HfSSe (space group P-3m1)
functional: HSE06+D3(BJ)
energy of formation: -1.71 eV/atom

intermetallic Cu3Ir4Sn2 (space group P-3m1, No. 164)
functional: MACE-MPA-0 (machine-learned potential)
energy of formation: 0.04 eV/atom

Ga3BNAs3 (space group Pmm2, No. 25)
functional: BLYP
remark: doubtful: it includes the strain energy of another functional's geometry
energy of formation: -0.05 eV/atom

Zr3S5Te (space group P3m1, No. 156)
functional: optB88-vdW
energy of formation: -1.70 eV/atom

scandium tin nitride Sc2SnN (space group R-3m, No. 166)
functional: HSE06 hybrid DFT
remark: doubtful: it includes the strain energy of another functional's geometry
energy of formation: -1.36 eV/atom

GaAsO4 (space group I-4, No. 82)
functional: HSE06 hybrid DFT
energy of formation: -1.61 eV/atom
lab value: GaAsO4 (P3121): formation enthalpy -240.6 kcal/mol (298 K)

Mg2C (space group Fm-3m)
functional: r2SCAN meta-GGA
energy of formation: 0.12 eV/atom

intermetallic W2NbIr (space group P4_2/mmc, No. 131)
functional: HSE06 hybrid DFT
remark: doubtful: it includes the strain energy of another functional's geometry
energy of formation: -0.17 eV/atom

yttrium titanium nitride YTi2N3 (space group P-3m1, No. 164)
functional: r2SCAN meta-GGA
energy of formation: -1.85 eV/atom

AlIn3As2P2 (space group P3m1, No. 156)
functional: DFT (PBEsol)
energy of formation: -0.25 eV/atom

intermetallic Zr8Co2NiPt (space group P422, No. 89)
functional: MS-PBEl
energy of formation: -0.42 eV/atom

NaAgAl2S4 (space group I-4)
functional: r2SCAN meta-GGA
energy of formation: -1.18 eV/atom